| Formula | Space group | System | Method | Remark | Result |
|---|---|---|---|---|---|
| Hg4Pt | Im-3m | structure optimized with r2SCAN | DFT-r2SCAN | - | areal ballistic conductance for transport normal to the (001) plane 0.219 ×10¹⁵ S/m²; areal ballistic conductance for transport normal to the (110) plane 0.222 ×10¹⁵ S/m²; areal ballistic conductance for transport normal to the (111) plane 0.232 ×10¹⁵ S/m² |
| amorphous-phase Ga2O3 | - | Ga atom (neighbours O at 1.82, 1.86 and 1.90 Å; nearest metal Ga at 2.94 Å; 4.78 Å from the defect) with the most spin in its sphere at an O vacancy holding one H (charge 0; as H on metal; the missing O was bonded to 3 Ga; nearest metals Ga at 1.8 Å, Ga at 1.8 Å, Ga at 1.9 Å, Ga at 3.1 Å and Ga at 3.7 Å) | HSE06 on r2SCAN geometries | not checked against measurements; a learned potential made the glass; this method's Ga and In couplings were 30 to 70% too small in two measured radicals; the isotropic part lacks core polarization; this form is never the stable one in HSE06 | isotropic component of the ⁶⁹Ga hyperfine coupling tensor 2479 MHz; principal ⁶⁹Ga hyperfine coupling constant of smallest magnitude 2399 MHz; intermediate-magnitude principal component of the gallium-69 hyperfine interaction 2403 MHz; ⁶⁹Ga hyperfine coupling Azz (largest-magnitude principal value) 2636 MHz |
| amorphous-phase InGaZnO4 | - | O atom (bonded to 2 Ga and 1 Zn at 1.88 to 1.94 Å), pristine, quenched model 3 | HSE06 on r2SCAN geometries | such values missed their lab check; a learned potential made the glass | oxygen-17 quadrupolar coupling C_Q 5.44 MHz |
| clean (110) surface of tungsten | - | bis(cyclopentadienyl)dimethylhafnium adsorbed on a full inhibitor layer of butanethiol (bound by BuSH → C4H9* + S* + ½ H2; 2.7 per nm²), 1.48 nm² surface unit cell | r2SCAN+rVV10 | - | shortest H···H distance between the molecule and an inhibitor 1.99 Å; height of the precursor's Hf relative to the undisturbed layer's topmost non-H atom 1.9 Å; adsorbate net charge from Bader analysis 0.01 e |